First-principles data

According to r2SCAN+rVV10, Mo(CO)6 adsorbed on a full inhibitor layer of pyrrole (bound by pyrrole → C4H4N* + ½ H2; 3.9 per nm²), less one molecule per cell, on bare TiN(100) surface (1.78 nm² cell) (remark: not checked against measurements; the inhibitors move aside, over an unknown barrier) has an E_ads of the molecule (negative = bound) of -1.18 eV.
According to r2SCAN+rVV10, methoxo(methyl)bis(methylcyclopentadienyl)hafnium adsorbed on a full inhibitor layer of butanethiol (bound by BuSH → C4H9S* + ½ H2; 6.1 per nm²), less one molecule per cell, on pristine W(110) (1.48 nm² cell) (remark: not checked against measurements; the reference layer relaxed to a lower form) has an E_ads of the molecule (negative = bound) of -0.72 eV.